First-principles data

crystal; space group; case; functional; remark; result
(0001)-oriented La2Pd6Al surface; R-3m; 5.8 Å film; HLE17; -; D(E) averaged from about 0.2 eV below to about 0.2 eV above E_F 1.690 states/eV per atom
Pd2CuAl3; P4/mmm; -; DFT-PBEsol; -; "D(E) averaged from about 0.2 eV below to about 0.2 eV above E_F 0.280 states/eV per atom; G_VRH 55.32 GPa; VRH-averaged elastic modulus E 148.4 GPa; elastic stiffness constant C11 192.6 GPa; elastic stiffness constant C12 136.0 GPa; elastic stiffness constant C13 140.1 GPa"
(100)-oriented VMo5 surface; Cmmm; 4.4 Å film; DFT-r2SCAN; doubtful; D(E) averaged from about 0.2 eV below to about 0.2 eV above E_F 1.117 states/eV per atom
Sc3Hf2NbN6; C2/m; (010) surface, 9.4 Å film; DFT-HSE06; -; D(E) averaged from about 0.2 eV below to about 0.2 eV above E_F 0.459 states/eV per atom
PtAu3; -; slab model of the (11-20) surface, about 7 Å thick ({110} on the underlying cubic axes), with Li for the outermost Au; DFT-PBEsol; doubtful; D(E) averaged from about 0.2 eV below to about 0.2 eV above E_F 0.427 states/eV per atom
(100)-oriented MoPt3 surface; I4/mmm; 7.7 Å film; DFT-HSE06; -; D(E) averaged from about 0.2 eV below to about 0.2 eV above E_F 0.373 states/eV per atom
(10-10)-oriented Ti2NbRu6Al3 surface; P-3m1; 11.1 Å film; DFT-HSE06; -; D(E) averaged from about 0.2 eV below to about 0.2 eV above E_F 0.266 states/eV per atom
(100)-oriented rutile vanadium dioxide surface; -; 11.3 Å film; r2SCAN+rVV10; -; "D(E) averaged from about 0.2 eV below to about 0.2 eV above E_F 0.337 states/eV per atom; spin polarisation in the vicinity of the Fermi level 100 %; maximum local spin moment 1.384 μ_B"
Ta2V2CN3; P3m1; (11-20) surface, 7.8 Å film; HSE12; -; D(E) averaged from about 0.2 eV below to about 0.2 eV above E_F 0.197 states/eV per atom
Ti2NbCN2; I4mm; (110) surface, 10.7 Å film; rVV10; -; D(E) averaged from about 0.2 eV below to about 0.2 eV above E_F 0.390 states/eV per atom
La3Y2Au3; -; slab model of the (001) surface, about 11 Å thick (on the ordered crystal's own axes); DFT-HSE06; -; D(E) averaged from about 0.2 eV below to about 0.2 eV above E_F 1.084 states/eV per atom
TaS5; P21/m; freestanding sheet, 2 layers; rVV10; -; D(E) averaged from about 0.2 eV below to about 0.2 eV above E_F 0.313 states/eV per atom
(110)-oriented FePtCu2 surface; P4mm; 7.6 Å film; DFT-r2SCAN; -; "D(E) averaged from about 0.2 eV below to about 0.2 eV above E_F 0.609 states/eV per atom; spin polarisation in the vicinity of the Fermi level -43.19 %; maximum local spin moment 3.239 μ_B"
(10-10)-oriented MoVC2 surface; P-3m1; 12.4 Å film; DFT-r2SCAN; -; D(E) averaged from about 0.2 eV below to about 0.2 eV above E_F 0.654 states/eV per atom
TiNb2Ru3; P-3m1; -; DFT-r2SCAN; -; D(E) averaged from about 0.2 eV below to about 0.2 eV above E_F 1.253 states/eV per atom
(10-10)-oriented Sc2Ir3Ga surface; P-3m1; 11.5 Å film; DFT-PBEsol; -; D(E) averaged from about 0.2 eV below to about 0.2 eV above E_F 0.501 states/eV per atom
(100)-oriented Ti6CN2O3 surface; C2/m; 19.1 Å film; HSE12; -; D(E) averaged from about 0.2 eV below to about 0.2 eV above E_F 0.330 states/eV per atom
(10-10)-oriented Co2Pd surface; P-62m; 3.9 Å film; DFT-HSE06; doubtful: the cells may be in different spin or electronic states, so their differences needn't come from the stated change; "D(E) averaged from about 0.2 eV below to about 0.2 eV above E_F 0.289 states/eV per atom; spin polarisation in the vicinity of the Fermi level -21.66 %; maximum local spin moment 2.255 μ_B"
(10-11)-oriented AlB2-type magnesium diboride surface; -; 6.3 Å film; HSEsol; -; D(E) averaged from about 0.2 eV below to about 0.2 eV above E_F 0.285 states/eV per atom
(10-10)-oriented Ca3RhGa3Ge2 surface; P-62m; 5.9 Å film; BEEF-vdW; -; D(E) averaged from about 0.2 eV below to about 0.2 eV above E_F 1.029 states/eV per atom
(110)-oriented Sc2RuNi surface; P4/mmm; 9.0 Å film; BEEF-vdW; -; D(E) averaged from about 0.2 eV below to about 0.2 eV above E_F 0.786 states/eV per atom
InSnBi; I4mm; (100) surface, 9.0 Å film; DFT-PBEsol; doubtful; D(E) averaged from about 0.2 eV below to about 0.2 eV above E_F 0.503 states/eV per atom
Hf2ZnC; -; slab model of the (10-10) surface, about 8 Å thick (on the ordered crystal's own axes); DFT-PBEsol; -; D(E) averaged from about 0.2 eV below to about 0.2 eV above E_F 0.691 states/eV per atom
(001)-oriented Zn2ZrGe2 surface; Cmcm; 5.7 Å film; DFT-HSE06; doubtful; D(E) averaged from about 0.2 eV below to about 0.2 eV above E_F 0.376 states/eV per atom
RuPdZnGa; F-43m; -; DFT-r2SCAN; -; "D(E) averaged from about 0.2 eV below to about 0.2 eV above E_F 0.331 states/eV per atom; avg. Fermi velocity v_F 6.529 10⁵ m/s"
HfFeRhAl; -; (110) film, about 9 Å thick; DFT-HSE06; -; "D(E) averaged from about 0.2 eV below to about 0.2 eV above E_F 0.278 states/eV per atom; spin polarisation in the vicinity of the Fermi level 26.01 %; maximum local spin moment 2.575 μ_B"
Ir2RhAl8; -; slab model of the (001) surface, about 11 Å thick (on the ordered crystal's own axes), with Ga for the outermost Al; DFT-PBEsol; -; D(E) averaged from about 0.2 eV below to about 0.2 eV above E_F 0.247 states/eV per atom
(100)-oriented W2B3 surface; Imm2; 7.6 Å film; DFT-PBEsol; -; D(E) averaged from about 0.2 eV below to about 0.2 eV above E_F 0.329 states/eV per atom
(11-20)-oriented Ti4SbN2S surface; P-6m2; 4.8 Å film; DFT-r2SCAN; -; D(E) averaged from about 0.2 eV below to about 0.2 eV above E_F 0.571 states/eV per atom
TiV2WN2; Imm2; -; DFT-HSE06; -; D(E) averaged from about 0.2 eV below to about 0.2 eV above E_F 0.474 states/eV per atom
Ba3Au2Ge4; -; slab model of the (001) surface, about 9 Å thick (on the ordered crystal's own axes), with Sr for the outermost Ba; HSE03; -; D(E) averaged from about 0.2 eV below to about 0.2 eV above E_F 0.605 states/eV per atom
(110)-oriented TaPd2Cu surface; P4/mmm; 10.0 Å film; DFT-PBEsol; -; D(E) averaged from about 0.2 eV below to about 0.2 eV above E_F 0.648 states/eV per atom